InPt₂Sc in Fm3̄m
functional: GGA-PBEsol
bulk modulus: 162 GPa

CuSiTa in I4/mmm
functional: r²SCAN
bulk modulus: 208 GPa

NiTe₂Ti in P3̄m1, non-spin-polarized
functional: r²SCAN
bulk modulus: 93 GPa

C₇Mo₄Ti₃ in R3
functional: r²SCAN
bulk modulus: 304 GPa

ZnAs2 in C2/c
functional: r²SCAN
bulk modulus: 65 GPa
observed: ZnAs2 (P21/c): bulk modulus 56 GPa

Ca4In2O in I41/amd
functional: r²SCAN
bulk modulus: 49 GPa

Ga₁₂N₁₄O₂Zn₅ in Imm2
functional: r²SCAN
bulk modulus: 105 GPa

In₄Se₃ in Pnnm
functional: r²SCAN
bulk modulus: 28 GPa